Simulation summary

compound	space group	case	theory	remark	result
a-InGaZnO4 at a low density of 5.24 g/cm³	-	Zn atom (bonded to 5 O; 3.95 Å from the defect) at an O vacancy holding one H (charge -1; as H on metal; the missing O was bonded to 2 In, 1 Ga and 1 Zn; nearest metals Zn at 1.8 Å, Ga at 1.9 Å, In at 2.0 Å, In at 2.6 Å and In at 3.8 Å)	LAK on r²SCAN geometries	such values missed their lab check; a learned potential made the glass; it may ionize in a larger cell; metals trap two of the electrons, and in HSE06 such forms are almost never as stable as charge +1	⁶⁷Zn quadrupole coupling constant (C_Q) 8.9 MHz
amorphous Ga-Zn oxide (Ga:Zn = 2:1)	-	Ga atom (neighbours O at 1.82, 1.95, 1.96, 2.01 and 2.10 Å; nearest metal Ga at 3.00 Å; 5.12 Å from the defect) at an O vacancy (charge +1; the missing O was bonded to 3 Ga; nearest metals Ga at 1.7 Å, Ga at 2.4 Å, Zn at 3.3 Å, Zn at 3.4 Å and Ga at 3.5 Å)	HSE06 on r²SCAN geometries	a learned potential made the glass; this form is never the stable one in HSE06	local s spin magnetization inside the PAW sphere 0.001 electrons; atomic p spin population (PAW sphere) 0.001 electrons; d component of the site-projected spin magnetisation (PAW sphere) 0.000 electrons
Al2Ca	Fd-3m, #227	interstitial Ca, in an open site, not as a dumbbell, lowest such form found	r²SCAN + dilute-defect thermodynamics with r²SCAN vibrations	not checked against measurements	log10 of the equilibrium defect concentration per lattice site at 400 °C in the stoichiometric crystal -33.3; log10 c_eq (per lattice site) at 400 °C, Al-rich by 0.2 at.% -37.8; log10 c_eq (per lattice site) at 400 °C, Ca-rich by 0.2 at.% -26.9
OH-terminated α-Al2O3(0001) with a bridging-OH coverage of 15.3 per nm²	-	reaction O-H* + CoCp2 → O-Co(C5H5)* + CpH (first ligand exchange), 1.37 nm² cell	RPBE//r²SCAN+rVV10	r2SCAN+rVV10 missed its lab check on barriers; a higher saddle may lie on the way; a lower path may exist; a spin crossing wasn't calculated; its electronic state is in doubt; the path was followed in a higher electronic state	ΔE‡ (from the adsorbed state) 3.27 eV; TS energy vs. separated reactants 3.49 eV; backward barrier from the adsorbed products 0.72 eV
C	Fd-3m	Y on C's site, in its lowest form at each charge	DD-r²SCAN	the spin is unsure	trace of the relaxation volume tensor for q = +1, E_F at the VBM 16.9 Å^3; relaxation volume ΔV_rel of the +1 charge state, Fermi energy at the conduction band edge 17.8 Å^3; min. slope of formation energy vs. (001) biaxial tensile strain across orientational variants of the defect, q = +1, E_F = VBM -888 meV/%; upper bound over defect orientations of the formation energy change per unit tensile biaxial strain in the (001) plane, charge +1, Fermi level at VBM -885 meV/%; lowest slope of formation energy vs. tensile strain among defect orientations, uniaxial stress along [110], charge +1, Fermi level at the valence band maximum -573 meV/%; upper limit over orientations of the formation energy vs. tensile strain slope, uniaxial stress along [110], charge +1, Fermi energy at the valence band edge -306 meV/%
amorphous SiO2 with 4.1 OH per nm²	-	reaction [C2H3O2]* + HfCpCl3 → Cl* + [C2H3O2]Hf(C5H5)Cl2 (HfCpCl3 = trichloro(cyclopentadienyl)hafnium) at a full inhibitor layer of acetic acid (bound by AcOH + OH* → C2H3O2* + H2O; 3.4 per nm²), less one molecule per cell,, 1.45 nm² cell, gas at 10 Pa	transition-state theory on optB88-vdW//r²SCAN+rVV10	not checked against measurements; an unconfirmed saddle; one patch of a glass that a learned potential made; the slab has a lower form; with estimated vibrations	log10 of the surface reaction rate constant relative to the adsorbed state, k in s⁻¹, T = 250 °C 3.2
a-HfO2 with an OH site density of 6.7 sites/nm²	-	reaction O-H* + MoF6 → O-MoF5* + HF (with that O pulled off the surface), 1.19 nm² cell, gas at 10 Pa	transition-state theory on r²SCAN+rVV10	this method missed its lab check on sticking probabilities; a higher saddle may lie on the way; a lower path may exist; one patch of a glass that a learned potential made; other bonds change too; with estimated vibrations	base-10 logarithm of the reverse rate coefficient in s⁻¹ at 250 °C 8.3; log10 of the reactive sticking probability at 250 °C 0.0
Ag at the Σ13 symmetric tilt grain boundary of fcc Cu with boundary plane (431) and tilt axis [-111]	-	one solute atom per 0.98 nm²	RPBE	only its sign in r2SCAN was checked against measurements	free-surface minus interface segregation energy per solute atom (Rice-Wang, negative = embrittling), with the most stable site on either fracture surface -0.23 eV
gas-phase dissociative ionization e⁻ + Si(NHtBu) → Si⁺ + NHtBu + 2 e⁻	-	-	r²SCAN-D4//ωB97X-D3(BJ)	not checked against measurements	thermodynamic energy threshold E_thr at 0 K 12.37 eV
tetragonal ZrO2	-	substitutional Hf impurity at the Zr site, with the pure elements as reservoirs	r²SCAN with HSE06 band edges	not checked against measurements	formation energy for E_F in the middle of the band gap -0.10 eV; defect charge state q (E_F at midgap) 0.00 e
oxygen interstitial (O_i) in amorphous In-Zn oxide with In:Zn = 1:3	-	at a site where it rests at charge 0 as a peroxide ion, with O bonded to Zn at 1.98 Å, In at 2.13 Å, and O bonded to Zn at 1.95 Å, Zn at 2.16 Å, Zn at 2.19 Å, Fermi level at the conduction band minimum, against ½O2	r²SCAN	a learned potential made the glass; not checked against measurements, and a related check on crystals missed; a single hole may be bound too weakly; one site in one model	E_f (q = -1) -0.01 eV
Mg_Al–O_N complex at the 180° domain wall lying in the (11-20) plane of wurtzite AlN	-	the armchair inversion boundary, charge 0, defect at (0.333, 0.667, 0) and (0.333, 0.667, -0.5) of the non-polar parent's cell, one defect per 107 Å² of wall	LDA on r²SCAN+rVV10 geometries	not checked against measurements	defect–domain-wall binding energy (positive = attractive) 0.082 eV; energy difference between the two domains (absolute value) 0.492 eV
Cl_ad on free-standing monolayer PdS2 (pentagonal)	-	-	dielectric-dependent range-separated hybrid r²SCAN	-	lowest-energy charge state for a mid-gap Fermi level 0.00 e; largest stable q (signed) 1 e; minimum stable charge state -1 e
the gas-phase dissociative electron attachment e⁻ + BMe2(OiPr) → BMe2 + OiPr⁻	-	-	r²SCAN-D4//ωB97X-D3(BJ)	not checked against measurements	thermodynamic energy threshold E_thr at 0 K 3.87 eV
gas-phase dissociative electron attachment e⁻ + Zr(CH2SiMe3)Cl3 → ZrCl3 + CH2SiMe3⁻	-	-	B2GP-PLYP-D3(BJ)//ωB97X-D3(BJ)	not checked against measurements	thermodynamic energy threshold E_thr at 0 K 2.47 eV
acetylacetone (enol) adsorbed on bare Ti(0001)	-	coverage 0.84 per nm², intact	r²SCAN+rVV10	the slab's magnetism is unchecked; the slab's magnetism is probably much exaggerated; at best metastable, as a reacted form is lower in r2SCAN+rVV10	surface distortion energy 0.52 eV; deformation energy of the adsorbate 5.72 eV; interaction energy of the deformed adsorbate and surface -10.60 eV; dispersion component of the adsorption energy from the nonlocal correlation functional -0.65 eV
bond scission of adsorbed CHNH that gives CNH* and H* on ruthenium (10-15)	-	-	r²SCAN+rVV10//rev-vdW-DF2	the same calculation in rev-vdW-DF2 missed its lab check	activation energy from the adsorbed reactant 0.13 eV
diamond cubic Si	Fd-3m, #227	complex formed by interstitial N and substitutional C, charge -1, Cs symmetry, local vibrational mode: the 3rd highest of 5	r²SCAN	-	harm. freq. 655 cm⁻¹; harmonic vibrational frequency (64-site supercell, single k-point) 655 cm⁻¹; harmonic LVM frequency (defect nitrogen as ¹⁵N instead of ¹⁴N) 653 cm⁻¹; harmonic wavenumber ν̃ with the defect's carbon-12 atom replaced by carbon-13 650 cm⁻¹
gaseous CrCl3⁺	-	triplet, cation of: chromium trichloride	r²SCAN-D4//ωB97X-D3(BJ)	the singlet is spin-contaminated, so the true gap is probably about twice this	electronic energy of the singlet state with respect to the triplet state 0.39 eV
gas-phase reaction MoCl(OH)4 → Mo(OH)4 + Cl	-	-	a collision-limit estimate on r²SCAN-D4//PBE0-D3(BJ)	not checked against measurements	log10 of an upper bound on the high-pressure rate constant in s⁻¹ at 200 °C -20.6; log10 of an upper bound on the high-pressure rate constant in s⁻¹ at 300 °C -13.9; log10 of an upper bound on the high-pressure rate constant in s⁻¹ at 400 °C -9.3
half-Heusler MgNiSb	F-43m, #216	-	RPBE	not checked against measurements	squared intraband plasma frequency in energy units, ħ²ω_p² 31.2 eV²
WZ AlN(0001) between Mo-terminated MoN(0001) plates with no voltage across them	-	8 cation planes thick, NiAs-type MoN strained to fit the film, abrupt single-domain model	PBEsol on r²SCAN+rVV10 geometries	the same calculation in r2SCAN+rVV10 missed its lab check; includes any change in the interface's bonding	Φ_n(P away from electrode) − Φ_n(P toward electrode) -0.62 eV
near-interface O vacancy with N incorporated in an amorphous Al2O3/bixbyite In2O3(001) stack	-	0.1 Å into the amorphous Al2O3 from interface 1	HSE06	one site in one model; shallow levels aren't counted; includes a wider rearrangement of the stack	most stable charge state for E_F at the bixbyite In2O3 VBM 3 e; thermodynamically stable charge state q at E_F = E_c of bixbyite In2O3 -1 e
substitutional N on the O site in amorphous In-Zn-O (In:Zn = 1:1)	-	mean over 5 sites with 3 In + 1 Zn around the defect's anion, Fermi level at the conduction band minimum, against ½N2 and ½O2	HSE06	a learned potential made the glass; not checked against measurements, and a related check on crystals missed	E_f (q = -1) 4.22 eV
gas-phase EI fragmentation NiOCl + e⁻ → [NiCl]⁺ + O + 2e⁻	-	-	r²SCAN-D4//ωB97X-D3(BJ)	not checked against measurements	thermodynamic energy threshold E_thr at 0 K 13.08 eV
short-circuited TiN(111)/Pca2_1-Hf0.5Zr0.5O2(001)/TiN(111) heterostructure with each electrode terminated by its Ti plane	-	8 cation planes thick, ordered alloy, rock-salt TiN strained to fit the film, abrupt single-domain model, polarization counted from cubic fluorite, with 1 O removed for each outermost cation at its top interface, polarized toward the top interface	PBEsol with a finer k-mesh on r²SCAN+rVV10 geometries	the same calculation in HSE06 missed its lab check; a band edge is near the Fermi level in r2SCAN+rVV10, so carriers may spill into the film	Schottky barrier for electrons Φ_Bn (P away from the contact) 0.68 eV; n-type SBH (polarization into the interface) 0.20 eV; Φ_p (P pointing away from the interface) 3.33 eV; φ_Bp at the interface where P points from the film into the electrode 3.81 eV
thermally activated (plasma-free) ALD of NiSi2 on NiSi2(111) with Si termination, half-cycles in the order Ni(CH2CHCH2)2, SiH4	-	doses: 10 Pa for 2 s then 100 Pa for 10 s, with 5 s purges	a mean-field microkinetic model on optB88-vdW//rev-vdW-DF2 (worse than guessing on published processes)	this model missed its lab check; growth from the precursor alone may be false; the model has no sink for the precursor's carbon, so any that stays limits growth; saturation is unsure, as dense layers rebuild the surface; self-limited growth, off the film's composition, with solid C favoured; not yet steady	net GPC (Ni, 200 °C) 0.19 atoms/nm²; net GPC (Si, 200 °C) 0.070 atoms/nm²
the gas-phase dissociative electron attachment e⁻ + n-C5H12 → CH3CH2CH2CH2CH2⁻ + H	-	parent molecule: pentane	B2GP-PLYP-D3(BJ)//ωB97X-D3(BJ)	not checked against measurements	thermodynamic energy threshold E_thr at 0 K 4.33 eV
thermal ALD of MoSi2 on Si-terminated tetragonal MoSi2(112) from MoO2Br2, then Si3H8	-	doses: 10 Pa for 2 s then 100 Pa for 10 s, with 5 s purges	a mean-field microkinetic model on rev-vdW-DF2 (worse than guessing on published processes)	this model missed its lab check; some by-products' volatility is assumed; saturation is unsure, as dense layers rebuild the surface; no growth of MoSi2, with solid SiO2 favoured; that may be false, as this functional puts deposition too far uphill	net GPC (Mo, 200 °C) 0.00 atoms/nm²; net GPC (Si, 200 °C) 0.00 atoms/nm²; net GPC (Mo, 400 °C) 0.00 atoms/nm²; net GPC (Si, 400 °C) 0.00 atoms/nm²
wurtzite GaN	P63mc, #186	substitutional Cu impurity at the Ga site, charge +1, spin 3/2, about C3v symmetry, nucleus: Ga with 4 N at 1.93 to 1.97 Å, 3.2 Å from the atom with the most spin, mean of 9 alike	r²SCAN on HSE06 geometries	the isotropic part lacks core polarization; in a test radical the isotropic part was over 25% off the all-electron value	isotropic hyperfine parameter a(⁶⁹Ga) -23.1 MHz; ⁶⁹Ga anisotropic hyperfine parameter b (A∥ = a + 2b) 1.18 MHz
bond scission of adsorbed MoOCl that gives MoO* and Cl* on molybdenum (111)	-	-	RPBE//rev-vdW-DF2	-	activation energy from the adsorbed reactant 0.30 eV
amorphous InGaZnO_x (In/Ga/Zn molar ratio 3/1/1)	-	12 O atoms (those within 4 Å of the defect) at an O vacancy (charge +2; the missing O was bonded to 2 In and 2 Zn; nearest metals Zn at 2.2 Å, In at 2.4 Å, In at 2.5 Å, Zn at 2.7 Å and Ga at 3.4 Å)	r²SCAN	not checked against measurements; a learned potential made the glass; without the cell's charged background, about 0.2 eV higher per unit of positive charge	average initial-state O 1s BE shift vs. the same atoms in the defect-free cell 0.22 eV